- Ba₂ZrSnS₆ (barium zirconium tin sulfide) (space group P4/mmm): SCAN DOS within ~0.2 eV of EF 0.175 states/eV per atom
- Eu2CrMnSb4 (space group Imm2): PBE (remark: doubtful) DOS within ~0.2 eV of EF 0.961 states/eV per atom, spin polarisation in the vicinity of the Fermi level 3.68 %
- TaRu₃N₄ (tantalum ruthenium nitride) (space group P3̄m1), on the lattice of TaMo3N4: PBE DOS within ~0.2 eV of EF 0.861 states/eV per atom
- Ba2TaSnO6 (space group P4/mmm), on the lattice of Pb2TaSnO6: PBE DOS within ~0.2 eV of EF 0.086 states/eV per atom
- Al2GaPAs2 (space group Immm), at 2 GPa: r2SCAN DOS within ~0.2 eV of EF 0.354 states/eV per atom
- Mo: RPBE DOS within ~0.2 eV of EF 0.642 states/eV per atom, mean carrier speed at the Fermi energy 7.584 10⁵ m/s
- EuHfO₂Cl₂ (space group P4mm): PBEsol (remark: doubtful) DOS within ~0.2 eV of EF 0.597 states/eV per atom, spin polarisation in the vicinity of the Fermi level 77.93 %
- PbGeS2Se2, sheet, +2.4% biaxial strain in its plane: PBE DOS within ~0.2 eV of EF 0.289 states/eV per atom, E(ε) − E(0) 10.36 meV atom⁻¹, mean in-plane 2D stress (positive = tensile) 1.696 N/m
- Ti₆BSnSi (space group P6̄): WC DOS within ~0.2 eV of EF 0.615 states/eV per atom
- Sr₂MnFeO₆ (strontium manganese iron oxide) (space group Fm3̄m): PBE (remark: doubtful) DOS within ~0.2 eV of EF 0.243 states/eV per atom, spin polarisation in the vicinity of the Fermi level 60.64 %
- HfZrTi2N4 (space group Pmmm): SCAN DOS within ~0.2 eV of EF 0.402 states/eV per atom
- ordered W₀.₅Mo₀.₅ (space group R3̄m), on the lattice of NbMo: PBE DOS within ~0.2 eV of EF 0.749 states/eV per atom, mean carrier speed at the Fermi energy 6.990 10⁵ m/s
- cubic perovskite BaMoO3 (space group Pm-3m), at 20 GPa: r2SCAN DOS within ~0.2 eV of EF 0.332 states/eV per atom
- CoSb2 (space group Pnnm), -1% biaxial strain in the (010) plane: PBEsol DOS within ~0.2 eV of EF 0.296 states/eV per atom, E(ε) − E(0) 3.311 meV atom⁻¹, average in-plane stress (tensile positive) -2.704 GPa
- intermetallic Ni₂AgSn (space group Fm3̄m): LDA DOS within ~0.2 eV of EF 0.519 states/eV per atom, mean carrier speed at the Fermi energy 6.628 10⁵ m/s, GH 36.99 GPa, Young's modulus (Voigt–Reuss–Hill average) 103.7 GPa, C11 186.7 GPa, C12 169.5 GPa
- YAlS₃ (yttrium aluminum sulfide) (space group Pm3̄m), at 2.5 GPa: PBE DOS within ~0.2 eV of EF 0.108 states/eV per atom
- Mn₂NCl (space group P4̄m2): SCAN DOS within ~0.2 eV of EF 0.695 states/eV per atom, mean carrier speed at the Fermi energy 2.267 10⁵ m/s, spin polarisation in the vicinity of the Fermi level -12.17 %, maximum spin magnetic moment on a single atom 3.134 μB
- FeB-type HfSi (space group Pnma): PBEsol DOS within ~0.2 eV of EF 0.232 states/eV per atom
- intermetallic CuAl (space group Pm3̄m): PBE DOS within ~0.2 eV of EF 0.349 states/eV per atom, C11 103.8 GPa, C12 120.6 GPa, C44 42.79 GPa
- SrZn₂Sb₂ (strontium zinc antimonide) (space group P3̄m1), at 4 GPa: WC (remark: doubtful) DOS within ~0.2 eV of EF 0.045 states/eV per atom
- intermetallic LiPt₂Sn (space group P6₃/mmc), +1.5% biaxial strain in the (0001) plane, other dimensions held: SCAN (remark: doubtful) DOS within ~0.2 eV of EF 0.382 states/eV per atom
- VSe2, sheet, -1% uniaxial strain along a shortest lattice vector: optB88-vdW (remark: not the ground state; doubtful) DOS within ~0.2 eV of EF 0.710 states/eV per atom, spin polarisation in the vicinity of the Fermi level -13.77 %, maximum spin magnetic moment on a single atom 0.305 μB
- IrWO5 (space group Amm2), +0.8% biaxial strain in the (001) plane: PBEsol DOS within ~0.2 eV of EF 0.269 states/eV per atom, E(ε) − E(0) 3.115 meV atom⁻¹, average in-plane stress (tensile positive) 4.763 GPa
- CeCuZn (space group Imm2): PBE DOS within ~0.2 eV of EF 2.061 states/eV per atom, spin polarisation in the vicinity of the Fermi level 59.16 %
- FeCo9 (space group Amm2), at 3 GPa: PBE DOS within ~0.2 eV of EF 0.921 states/eV per atom, spin polarisation in the vicinity of the Fermi level -64.35 %, maximum spin magnetic moment on a single atom 2.476 μB
- intermetallic NbW₃ (space group Ama2): PBE DOS within ~0.2 eV of EF 0.662 states/eV per atom
- SnCSi₆ (space group R3m): LAK (remark: doubtful) DOS within ~0.2 eV of EF 0.033 states/eV per atom
- NbWMo3 (space group Fmm2), +2% biaxial strain in the (001) plane, other dimensions held: PBEsol DOS within ~0.2 eV of EF 0.522 states/eV per atom, average in-plane stress (tensile positive) 11.00 GPa
- SnZrBi₂Br₂ (tin zirconium bismuth bromide), 2D sheet: vdW-DF-cx (remark: doubtful) DOS within ~0.2 eV of EF 0.476 states/eV per atom
- GaVCGe (space group P3m1), at 3 GPa: revPBE DOS within ~0.2 eV of EF 0.614 states/eV per atom, spin polarisation in the vicinity of the Fermi level -9.41 %
- intermetallic RhCu (space group R3̄m): PBEsol DOS within ~0.2 eV of EF 1.400 states/eV per atom, mean carrier speed at the Fermi energy 3.262 10⁵ m/s
- half-Heusler MgNiBi: PW91 DOS within ~0.2 eV of EF 0.500 states/eV per atom, mean carrier speed at the Fermi energy 6.477 10⁵ m/s